Computed values

## Nb (Im-3m, #229)
r2SCAN results
calculated band gap: 0.0 eV
measured: band gap 0 eV (a metal, no gap)

## La₄BiPdSe₃ (R3m, #160), (11-20)-oriented surface
r2SCAN+rVV10 results
work function: 2.5 eV

## tetragonal BiOI (P4/nmm, #129), gap: HSE06, wavelength: 248, period: 100, width: 30, height: 150
Meep, on r2SCAN with the gap of HSE06 results
wire-grid extinction ratio at 248 nm: 45.9 dB
wire-grid transmittance at 248 nm: 32 %

## Ho₂Sc₃Se₂S₄ (C2/m, #12)
revTPSS results
remark: 4f moments left out
net moment: 0.0 μB/atom

## NaTlMg₆Se₂S₆ (Fm-3m, #225)
HSE06 results
calculated band gap: 1.8 eV

## BiCuTe2 (R3m), temperature: 300, bands: hse06, doping: 20
Boltzmann transport at a constant relaxation time (r2SCAN's bands fitted to HSE06's, with spin-orbit coupling) results
Seebeck coefficient with 10²⁰ electrons per cm³ at 300 K from the bands alone: -41 μV/K
conductivity mass with 10²⁰ electrons per cm³ at 300 K: 0.25 mₑ
complexity factor with 10²⁰ electrons per cm³ at 300 K: 1.3
Seebeck coefficient with 10²⁰ holes per cm³ at 300 K from the bands alone: 120 μV/K
conductivity mass with 10²⁰ holes per cm³ at 300 K: 0.42 mₑ
complexity factor with 10²⁰ holes per cm³ at 300 K: 3.5

## beta-MnO₂ (P4₂/mnm, #136), double counting: following, bands: pbesol, kelvin: 600, wavelength: 633
PBEsol+DMFT at 600 K with no U on the anions results
gap of the paramagnet in DMFT's optics: 0.9 eV
reflectance at 633 nm by DMFT: 33 %
absorption coefficient at 633 nm by DMFT: 16.8 per μm
photon energy at which an insulator's absorption reaches 5 per μm by DMFT: 1.4 eV
solar absorptance of an insulator's 200 nm film by DMFT: 70 %
measured: MnO2 (β, P42/mnm): band gap 0.26 eV

## CoNiAs₄ (P2₁/c, #14)
r2SCAN results
density: 7.29 g/cm³
energy above competing phases: 14 meV/atom
cohesive energy: 3.75 eV/atom
states at Fermi level: 0.20 per eV per atom